formula	space group	case	method	remark	result
YSbO4	P-1, #2	-	HSE	-	calculated minimum vertical gap between the valence and conduction bands 4.43 eV
Zr2H3S2	R3m	spin-orbit: if heavy	linear response in r2SCAN	-	total EPC strength 1.36
KMgSb	P4/nmm	(001) surface	r2SCAN+rVV10	-	E_vac − E_VBM 2.40 eV
Rb2AgI	P4/mmm	-	r2SCAN+rVV10	-	magnetization M 0.00 μB/atom
Pt2ThSe4	I41/a	-	r²SCAN	-	ΔE_f -1.04 eV/atom
SrGe3Si4	P-3m1	-	r²SCAN	-	ΔE_f -0.17 eV/atom
Na2LiMgB6C6	R3, #146	-	r²SCAN	-	ΔE_f -0.18 eV/atom
Ag2CuPSe4(120)	Pmn2_1, #31	-	r²SCAN	perhaps lowered by a distortion	surface energy γ 0.19 J/m^2